Computed values

1. clean amorphous HfO2 after replacing O with 2 F at 7.5 nm⁻², recoil ejection of HfF5 from the surface, HfF5 with its shared ligands kicked outward normal to the surface, its Hf bonded to 2 surface F atoms and its F atoms making 4 bonds to surface Hf, Hf 1.82 Å under the uppermost atom, 1.19 nm², 0 K, one run at 16.5 eV recoil: r2SCAN molecular dynamics (remark: may be off, as the trajectory didn't conserve energy well; a learned potential made the glass) increase in potential energy at t = 144.4 fs 7.91 eV, increase in potential energy at t = 170.65 fs 8.73 eV, increase in potential energy at t = 196.11 fs 8.92 eV, increase in potential energy at t = 224.36 fs 8.87 eV
2. fourth transition state in the aqueous cleavage of the Zr-O bond of Zr(OH)F2-OZr(OH)3 (a cluster model of ZrO2) by H2O2 (keeping its O-O bond), 3 further explicit waters, etchant at 1 mol/L, a path on which the metal first binds the new group; at this point: Zr-O breaks: ωB97M-V/SMD//B3LYP-D4 Zr-O WBO (bond to leaving group) 0.09, q_IAO(central Zr) 1.79 e, partial charge on the leaving oxygen from intrinsic atomic orbital analysis -0.84 e
3. precursor complex in the gas-phase ligand metathesis of SiH3N(CH3)2 with BBr3 giving SiH2BrN(CH3)2 and BHBr2, spin singlet: PW6B95-D3(BJ)//ωB97X-D3(BJ) (remark: not checked against measurements) H − H(separated reactants) at 298 K -107.7 kJ mol⁻¹
4. hydroxylated α-Al2O3(0001), with 15.3 bridging OH per nm², band of the symmetric C-H stretch of CH3 bonded to Si (2 modes per cell) at the reacting site after the step O-H* + O-SiMe2(NMe2)* → (O)2SiMe2* + HNMe2 (earlier: SiMe2(NMe2)2 binds at O-H and loses NMe2 as HNMe2), 1.4 nm² cell: DFT-PBEsol (remark: not checked against measurements; the product may have lower forms; rough, from few k-points) absolute IR intensity A per cell (E ∥ surface, both directions summed) 1.6 km/mol
5. reaction Mo(PhEt)2* + O* → Mo(PhEt)* + cyclo[C(CH2CH3)(O)CHCHCHCHCH]* on Mo(110) precovered with 9.1 O per nm², 1.75 nm² cell, PhEt: ethylbenzene: RPBE//rev-vdW-DF2 (remark: includes a transfer of charge that depends on the cell, and is probably overstated; the path may rise further; only an estimate, as no saddle converged) E_act vs. separately adsorbed reactants 2.83 eV
6. zinc-blende Si0.5Ge0.5, O–P defect pair (O_{i}–P_{Ge}), an ordered alloy, charge +1, Cs symmetry, local vibrational mode: the 3rd highest of 7, mainly a stretch of Si-P: DFT (r2SCAN) proportion of the vibrational mode's kinetic energy localised on the phosphorus of the defect 0.47, kinetic energy distribution (KED) fraction for one silicon atom 2.29 Å from the defect's phosphorus 0.32, kinetic energy distribution (KED) fraction for one silicon atom 1.60 Å from the defect's oxygen 0.10, greater of the fractional contributions to the mode kinetic energy from the 2 Si neighbours 2.37 Å away from the P of the defect 0.03, fraction of the mode's kinetic energy on a Si atom 2.37 Å from the defect's P atom (smaller fraction of 2 such atoms) 0.03, tilt of the defect P atom's oscillation direction away from ⟨110⟩ 11 deg
7. TaN (tantalum nitride) (P-6m2), cleavage fracture on a (10-10) plane decorated with Re_Ta substitutional defects, WC-type lattice, Re density 2.95 nm⁻² or 1 in 4 primitive plane cells, charge-neutral cell, cut between atomic layers 1.70 Å apart, exposing N on one side and Ta on the other: DFT (r2SCAN) (remark: r2SCAN probably overstates the clean faces' magnetism) rigid decohesion energy at an opening of 0.25 Å 0.652 J/m², rigid decohesion energy at an opening of 0.45 Å 1.578 J/m², rigid decohesion energy at an opening of 0.56 Å 2.150 J/m², rigid decohesion energy at an opening of 0.65 Å 2.618 J/m², rigid decohesion energy at an opening of 0.9 Å 3.763 J/m², rigid decohesion energy at an opening of 1.4 Å 5.038 J/m²
8. RuAl(110) surface carrying 9.0 F atoms per nm² on its terrace, etch step *RuF3 + *F → RuF4(g) (the Ru is an adatom, and takes F from the terrace), in-plane supercell area: 1.00 nm2: rev-vdW-DF2//r2SCAN+rVV10 (remark: not checked against measurements; its electronic state is in doubt; other bonds change too; r2SCAN+rVV10's magnetism here may be an artefact; the initial surface has a lower form; the open-shell product is less sure) ΔEr for forming the separated products 4.74 eV
9. (Be, Hf) co-doped layered hexagonal AlN with 8.33% Be and 8.33% Hf on the cation sites, layers held flat, cell and ions relaxed to zero stress, single Al40Be4Hf4N48 SQS cell: DFT (LDA) (remark: not checked against measurements) energy above the wurtzite phase 140.3 meV per formula unit
10. F adatom on Si-terminated tetragonal WSi2(112) at an initial Cl coverage of 4.8 nm⁻², periodic surface cell of 1.24 square nanometres: r2SCAN+rVV10//rev-vdW-DF2 (remark: the same calculation in rev-vdW-DF2 missed its lab check on clean surfaces; the surface itself rearranges; the layer rearranges into a higher form than its reference, and a lower one may exist) adsorption energy E_ads (negative = bound) -4.88 eV, change in E_ads with respect to the pristine surface (positive = less strongly bound) 0.73 eV
11. amorphous Ga-Zn oxide (Ga:Zn = 2:1), Ga atom (bonded to 5 O; 3.67 Å from the defect) at an O vacancy (charge +2; the missing O was bonded to 2 Ga and 1 Zn; nearest metals Ga at 2.0 Å, Ga at 2.3 Å, Zn at 2.5 Å, Ga at 3.1 Å and Ga at 3.4 Å): DFT (r2SCAN) (remark: such values missed their lab check; a learned potential made the glass; includes a lasting rearrangement of the glass) ⁷¹Ga QCC (C_Q) -11.0 MHz, electric field gradient asymmetry parameter 0.41
12. N on O's site near the interface of amorphous SiO2 on amorphous InGaZnO4 (model 2), in the amorphous InGaZnO4, 3.5 Å away from interface 2: hybrid DFT (HSE06) (remark: one site in one model; a metastable level; includes a wider rearrangement of the stack; this method missed its lab check) (+2/+1) charge transition level above the a-InGaZnO4 VBM 1.26 eV